Y6Ge2SnSe3 in No. 2, P_Ge defect, 1/6 substitution / DFT (r2SCAN) / density of states within about 0.4 eV of the Fermi energy: 0.189 states/eV per atom
Ti3HfCN3 in No. 38, Zr_Ti defect (next to 1 C and 5 N), 8.33% Zr substitution / DFT (r2SCAN) / density of states within about 0.4 eV of the Fermi energy: 0.348 states/eV per atom
calcium nickel copper silicide (CaNiCuSi2) in No. 119, V_Cu^0 defect, cell size N_atoms = 25 / DFT (PBEsol) / density of states within about 0.4 eV of the Fermi energy: 0.491 states/eV per atom
barium copper germanide (BaCuGe3) in No. 107, Sr_Ba defect, 1/5 substitution / PBEsol+D3(BJ) / density of states within about 0.4 eV of the Fermi energy: 0.281 states/eV per atom
Sb5Se8 in No. 216 / r²SCAN+SOC / density of states within about 0.4 eV of the Fermi energy: 0.210 states/eV per atom
Cu7Al in Fm-3m, neutral Cu vacancy (next to 2 Al and 10 Cu), 32-atom cell / DFT (PBEsol) / density of states within about 0.4 eV of the Fermi energy: 0.300 states/eV per atom
Ca2Ni3GaGe4 in P-4m2 / DFT (LDA) / density of states within about 0.4 eV of the Fermi energy: 0.462 states/eV per atom
magnesium iridium phosphide (MgIrP) in No. 62, Zn_Mg defect, 1/8 substitution / r²SCAN+SOC / density of states within about 0.4 eV of the Fermi energy: 0.289 states/eV per atom